First-principles data

| crystal | symmetry | case | method | remark | result |
|---|---|---|---|---|---|
| orthorhombic ZnSiN2 | Pna21 | (100) surface, 5.2 Å film | DFT-PBEsol | - | mean nearest-neighbor separation 1.719 Å; slab thickness between the outermost nuclei 3.652 Å; shortest interatomic distance 1.654 Å |
| Cs2Se | Pnma | (001) surface, 16.0 Å film | DFT-r2SCAN | - | mean nearest-neighbor separation 3.533 Å; slab thickness between the outermost nuclei 14.58 Å; shortest interatomic distance 3.466 Å |
| Pt2GeSi | P21/m | (010) surface, 3.7 Å film | DFT-PBE | - | mean nearest-neighbor separation 2.462 Å; slab thickness between the outermost nuclei 3.011 Å; shortest interatomic distance 2.427 Å |
| C49 hafnium disilicide | - | (110) face, film 3.6 angstroms in thickness | DFT-PBE | - | mean nearest-neighbor separation 2.472 Å; slab thickness between the outermost nuclei 2.239 Å; shortest interatomic distance 2.395 Å |
| Ga2NP | P3m1 | (11-20) face, film 7.0 angstroms in thickness | DFT-PBEsol | - | mean nearest-neighbor separation 1.998 Å; slab thickness between the outermost nuclei 6.347 Å; shortest interatomic distance 1.853 Å |
| HfReS2Te2 | Imm2 | (110) face, film 5.3 angstroms in thickness | DFT-PBE | - | mean nearest-neighbor separation 2.500 Å; slab thickness between the outermost nuclei 4.313 Å; shortest interatomic distance 2.338 Å |
| indium metal (In) | I4/mmm | (001) face, film 6.9 angstroms in thickness | DFT-PBE | doubtful | mean nearest-neighbor separation 3.321 Å |
| CoNi2Cu3 | Pmmm | (110) face, film 8.2 angstroms in thickness | DFT-PBE | - | mean nearest-neighbor separation 2.468 Å; slab thickness between the outermost nuclei 6.282 Å; shortest interatomic distance 2.414 Å |
| ZrSi2-type hafnium digermanide | - | (001) face, film 5.6 angstroms in thickness | DFT-PBEsol | - | mean nearest-neighbor separation 2.643 Å; slab thickness between the outermost nuclei 3.951 Å; shortest interatomic distance 2.526 Å |
| rubidium auride (RbAu) | Pm-3m | (110) face, film 8.9 angstroms in thickness | DFT-PBE | - | mean nearest-neighbor separation 3.593 Å; slab thickness between the outermost nuclei 5.862 Å; shortest interatomic distance 3.581 Å |
| alpha-tin(II) oxide | P4/nmm | two-dimensional structure, 2 ML | PBE+D3(BJ) | - | mean nearest-neighbor separation 2.248 Å; thickness between the outermost atoms 7.157 Å; mean interlayer d-spacing 4.810 Å |
| hexagonal dinickel phosphide | - | (10-10) face, film 10.1 angstroms in thickness | DFT-PBEsol | - | mean nearest-neighbor separation 2.202 Å; slab thickness between the outermost nuclei 8.585 Å; shortest interatomic distance 2.142 Å |
| ZrSi | - | (010) film, about 8 Å thick, with C for the outermost Si | DFT-PBE | - | mean nearest-neighbor separation 2.152 Å; thickness between the outermost atoms 5.349 Å; nearest-neighbor distance between a substituted site and the rest of the film 1.927 Å |
| platinum (Pt) | Fm-3m | (001) face, film 17.6 angstroms in thickness | DFT-PBEsol | - | mean nearest-neighbor separation 2.750 Å; slab thickness between the outermost nuclei 15.54 Å; shortest interatomic distance 2.729 Å |
| GeSn2S3Se3 | Cm | two-dimensional structure, 2 ML | r²SCAN+rVV10 | - | mean nearest-neighbor separation 2.545 Å; thickness between the outermost atoms 9.178 Å; mean interlayer d-spacing 6.098 Å |
| body-centered tetragonal elemental tin | I4/mmm | (110) face, film 5.0 angstroms in thickness | DFT-PBE | - | mean nearest-neighbor separation 3.224 Å; slab thickness between the outermost nuclei 2.345 Å; shortest interatomic distance 3.224 Å |
| Ti2Ni2GeSi | Pmn21 | (100) face, film 7.4 angstroms in thickness | DFT-PBE | - | mean nearest-neighbor separation 2.385 Å; slab thickness between the outermost nuclei 6.090 Å; shortest interatomic distance 2.263 Å |
| NbW3S5Se3 | Cm | two-dimensional structure, 1 layer thick | PBE+D3(BJ) | - | mean nearest-neighbor separation 2.450 Å; thickness between the outermost atoms 3.481 Å; a 3.245 Å; unit cell dimension b 11.26 Å |
| CuAsN2 | I-42d | (110) face, film 9.6 angstroms in thickness | DFT (LDA) | - | mean nearest-neighbor separation 1.828 Å; slab thickness between the outermost nuclei 8.496 Å; shortest interatomic distance 1.784 Å |
| Y2C2IBr | - | two-dimensional structure | DFT-PBEsol | - | mean nearest-neighbor separation 2.201 Å; thickness between the outermost atoms 7.034 Å; a 3.783 Å; unit cell dimension b 7.023 Å; average distance from I to its 3 nearest neighbors 3.104 Å; average distance from Br to its 3 nearest neighbors 2.906 Å |
| MgPb | Pmma | (001) surface, 16.0 Å film | DFT-PBEsol | - | mean nearest-neighbor separation 3.167 Å; slab thickness between the outermost nuclei 13.32 Å; shortest interatomic distance 3.151 Å |
| chromium monoantimonide (CrSb) | - | (10-10)-oriented film, around 10 angstroms thick, outermost antimony swapped out for germanium | DFT-PBE | - | mean nearest-neighbor separation 2.623 Å; thickness between the outermost atoms 8.086 Å; nearest-neighbor distance between a substituted site and the rest of the film 2.531 Å |
| TaNiSi2 | Pmn21 | (100) face, film 8.2 angstroms in thickness | DFT-PBE | - | mean nearest-neighbor separation 2.399 Å; slab thickness between the outermost nuclei 6.465 Å; shortest interatomic distance 2.303 Å |
| K2ClI | R-3m | (11-20) face, film 6.8 angstroms in thickness | DFT (LDA) | - | mean nearest-neighbor separation 3.082 Å; slab thickness between the outermost nuclei 4.988 Å; shortest interatomic distance 2.968 Å |
| C40 niobium disilicide | - | (0001) face, film 10.9 angstroms in thickness | DFT-PBEsol | - | mean nearest-neighbor separation 2.572 Å; slab thickness between the outermost nuclei 8.826 Å; shortest interatomic distance 2.544 Å |
| Cs4PBr | R-3m | (11-20) face, film 6.2 angstroms in thickness | DFT-PBE | - | mean nearest-neighbor separation 3.415 Å; slab thickness between the outermost nuclei 3.773 Å; shortest interatomic distance 3.320 Å |
| HfSSe | P3m1 | sheet, 2 layers | PBE+D3(BJ) | - | mean nearest-neighbor separation 2.582 Å; thickness between the outermost atoms 8.987 Å; mean interlayer d-spacing 5.953 Å |
| CuAl7 | Cmmm | (010) surface, 17.3 Å film | DFT-PBE | - | mean nearest-neighbor separation 2.715 Å; slab thickness between the outermost nuclei 16.86 Å; shortest interatomic distance 2.637 Å |
| NbGaC2 | P-3m1 | (11-20) face, film 8.8 angstroms in thickness | DFT-PBEsol | - | mean nearest-neighbor separation 2.013 Å; slab thickness between the outermost nuclei 7.150 Å; shortest interatomic distance 1.965 Å |
| Au2WS4 | P-42m | two-dimensional structure, 2 ML | PBE+D3(BJ) | - | mean nearest-neighbor separation 2.327 Å; thickness between the outermost atoms 8.013 Å; mean interlayer d-spacing 5.171 Å |
| Hg2OI | C2/c | two-dimensional structure, 2 ML | PBE+D3(BJ) | doubtful: the cells may differ in a second way, such as a distortion that only some of them made, so their differences needn't come from the stated change | mean nearest-neighbor separation 2.286 Å; thickness between the outermost atoms 4.377 Å; mean interlayer d-spacing 3.152 Å |
| NiFe | C2/m | (100) face, film 4.1 angstroms in thickness | DFT-PBE | - | mean nearest-neighbor separation 2.424 Å; slab thickness between the outermost nuclei 2.025 Å; shortest interatomic distance 2.417 Å |